compound & space group & system & theory & total magnetic moment per atom [μ_B/atom] & measured \\
\hline
FeCr2S4 & Fd-3m & +2.4% uniaxial strain along [110] & DFT (r2SCAN) & 0.29 & unstrained FeCr2S4 (spinel, Fd-3m): saturation moment per atom 0.214 μB \\